DFT results

At the DFT (r2SCAN) level, Zr3Sc5N8 (R-3m, No. 166) shows a net magnetic moment of 0.0 μB/atom.
According to DFT (r2SCAN), CrAu5 (Cmmm) has a net magnetic moment of 0.0 μB/atom.
According to HSEsol, Cd8Hg15Mg8CaS32 (I-4, No. 82) has a net magnetic moment of 0.0 μB/atom.
According to DFT (r2SCAN), Cu3Zr4As8 (P-4m2, No. 115) has a net magnetic moment of 0.0 μB/atom.
At the rev-vdW-DF2 level, BiSb2Te3 (P-3m1) shows a net magnetic moment of 0.0 μB/atom.
At the DFT (PBEsol) level, Nb3B2 (P4/mbm, No. 127) shows a net magnetic moment of 0.0 μB/atom.
At the hybrid DFT (HSE06) level, double perovskite YBa2SbO6 (Fm-3m, No. 225) shows a net magnetic moment of 0.0 μB/atom.
According to DFT-LDA, Ca3YNi8 (R3m) has a net magnetic moment of 0.0 μB/atom.
According to DFT (r2SCAN), Fe2ZrSi2 (Pbcm, No. 57) has a net magnetic moment of 0.0 μB/atom.
According to HSE06+D3, PtGeSe (Pca21, No. 29) has a net magnetic moment of 0.0 μB/atom.
According to DFT (r2SCAN), Cu3Ti3O (Fd-3m, No. 227) has a net magnetic moment of 0.2 μB/atom.
According to DFT (r2SCAN), ZnIn2Te4 (I-4) has a net magnetic moment of 0.0 μB/atom.
At the DFT (r2SCAN) level, Bi6O5F8 (P21/c, No. 14) shows a net magnetic moment of 0.0 μB/atom.
At the DFT (r2SCAN) level, Al2Zr5C3 (R-3m, No. 166) shows a net magnetic moment of 0.0 μB/atom.
According to r2SCANh, Sc4Nb4TeO48P8S3 (P1, No. 1) has a net magnetic moment of 0.0 μB/atom.
According to DFT (r2SCAN), AlIr2Sc2 (Immm, No. 71) has a net magnetic moment of 0.0 μB/atom.
At the r2SCAN+rVV10 level, Zn2CdTe3 (Imm2, No. 44) shows a net magnetic moment of 0.0 μB/atom.
At the r2SCAN+rVV10 level, ordered ZnTe0.25Se0.75 (P-43m, No. 215) shows a net magnetic moment of 0.0 μB/atom.
At the DFT (r2SCAN) level, Na2B2Se7 (C2/c) shows a net magnetic moment of 0.0 μB/atom.
At the r2SCAN+rVV10 level, In4Se3S2 (P3m1, No. 156) shows a net magnetic moment of 0.0 μB/atom.
At the hybrid DFT (HSE06) level, Al8HfC7 (R-3m, No. 166) shows a net magnetic moment of 0.0 μB/atom.
According to HSEsol, ordered Hg0.125Cd0.875In2Br4 (C2/m, No. 12) has a net magnetic moment of 0.0 μB/atom.
According to DFT (PBEsol), Cu2ZrP2 (P-3m1, No. 164) has a net magnetic moment of 0.0 μB/atom.
At the r2SCAN+U level, thortveitite-type Mg2As2O7 shows a net magnetic moment of 0.0 μB/atom.